We ran r²SCAN on Sn in place of Si at the interface of MoSi2(001) on Si(110) (0.8×10¹⁴ per cm²) (remark: an idealized interface; this method failed its lab check) and found that its shift of the electron barrier (doped less clean) is -0.03 eV.